First-principles data

Formula & Symmetry & Case & Functional & Remark & ω_max(Γ) [cm-1] \\
\hline
BiLiTe2 & #166 & - & PBEsol & without LO-TO splitting & 200 \\
MoNb3W2 & #10 & under uniaxial strain of +2.25% in the [001] direction, other dimensions fixed & PBEsol & without LO-TO splitting & 238 \\